formula  space group  system  functional  total spin magnetic moment of the cell [μ_B]  highest spin moment of any atom [μ_B]
tetragonal PrBi<sub>2</sub>O<sub>4</sub>I  P4/mmm  neutral I vacancy (VI), supercell size: 32 atoms  HSE06  7.903  1.922
cubic nickel orthosilicate  Fd-3m  Ni-site P (PNi), 1 in every 8 substituted  PBEsol  13  1.593
hexagonal lithium niobite  P6<sub>3</sub>/mmc  Nb-site Mn (MnNb), 1 in every 8 substituted  r2SCAN  2  3.637
monoclinic Bi<sub>2</sub>Se<sub>3</sub>O<sub>10</sub>  C2/c  O-site P (PO) (site 4 of 5), 1 in every 20 substituted  r2SCAN  1  0.483